DFT results

formula; space group; case; method; remark; result
Mn3IrRhSe8; Cm, No. 8; at 1 GPa; DFT (PBEsol); not the ground state; "maximum first-shell Ir–neighbour separation r_max 2.498 Å; change in cell volume -4.762 %"
La2Ni4CuSi3; P-4m2, No. 115; -1% biaxial strain in the (110) plane; optB88-vdW; -; theoretical energy gap 0.00 eV